Simulation summary

| Compound | Symmetry | Case | Method | Remark | Result | measured |
|---|---|---|---|---|---|---|
| rhombohedral CuGaPCl | R3m | (11-20) facet, 7.7 Å thick layer | r²SCAN | - | ionization potential (IP) 5.62 eV | - |
| 3C-SiC | F-43m | P substituting for C, 1 in 16 | HSE | - | calculated widest band gap in the vicinity of the Fermi level 1.468 eV; calculated energy gap between occupied and unoccupied states 0.000 eV | undoped SiC (3C, F-43m): band gap = 2.4 eV (300 K) |
| trigonal InGa$_{2}$N$_{3}$ | P3m1 | neutral vacant Ga site (Va$_{\mathrm{Ga}}$) (site 1 of 4), pure-element reservoirs, 36-atom supercell | PBE+D3(BJ) | doubtful: it includes the strain energy of another functional's geometry | defect formation energy 7.34 eV | - |
| hexagonal ordered ZnS$_{0.5}$Se$_{0.5}$ | P6$_{3}$mc | (10-10) facet, 10.3 Å thick layer | PBE+D3 | - | ionization potential (IP) 5.61 eV | - |
| tetragonal SrCuNiAs$_{2}$ | I-4m2 | - | PET-OMat-S (machine-learned potential) | - | atomic volume 18.3 Å^3/atom | - |
| HgGeBrCl$_{5}$ | - | 2D slab | GGA-PBEsol | - | nearest-neighbor distance averaged over all atoms 2.371 Å; thickness between the outermost atoms 2.898 Å; a-axis lattice constant 6.400 Å; b-axis lattice constant 6.454 Å; average nearest-neighbor distance for chlorine atoms 2.307 Å; average nearest-neighbor distance for bromine atoms 2.536 Å | - |
| ordered GaAs$_{0.4}$Sb$_{0.6}$ | - | (100)-cut slab, slab thickness ca. 8 Å, Miller indices {110} referred to the underlying cubic lattice | r2SCAN+rVV10 | - | ionization potential (IP) 4.92 eV | - |
| Mg5HgSTeSe4 | Cm | - | GGA-PBEsol | - | crystallographic density D$_{x}$ 4.080 g/cm^3; nearest-neighbor distance averaged over all atoms 2.560 Å; a-axis lattice constant 15.63 Å; b-axis lattice constant 4.264 Å; c 10.09 Å; lattice angle β of the conventional cell 105.1 deg | - |
| tetragonal ZrGeTe | P4/nmm | (100) facet, 5.8 Å thick layer | HSE06+D3(BJ) | doubtful: the step to a band edge, which was taken from another method's bands, may not hold here | work function φ 4.38 eV | - |
| Ga$_{6}$TeS$_{2}$Se$_{3}$ | - | 2D slab | r²SCAN | doubtful | ionization potential (IP) 6.02 eV | - |
| monoclinic FeMoSi$_{2}$ | P2$_{1}$ | (100) facet, 13.9 Å thick layer | r2SCAN+rVV10 | - | density of states within about 0.2 eV of the Fermi energy 0.579 states/eV per atom; electron spin polarization in an energy window around E$_{F}$ -19.68 %; largest atomic spin magnetic moment 2.234 Bohr magnetons | - |
| CdBrCl | Pmm2 | - | PBE+D3(BJ) | - | excess enthalpy over a mechanical mixture of P-4m2 CdCl$_{2}$ and P-4m2 CdBr$_{2}$ 1.565 meV/atom | - |